Sn4(CO3)Br6·H2O (P21/m), (010) surface by HSE06, with the vacuum from r2SCAN+rVV10 => EA (HSE06, most stable surface) 3.36 eV
Pb4(CO3)Br6·H2O (P21/m), (001) surface by HSE06, with the vacuum from r2SCAN+rVV10 => EA (HSE06, most stable surface) 3.43 eV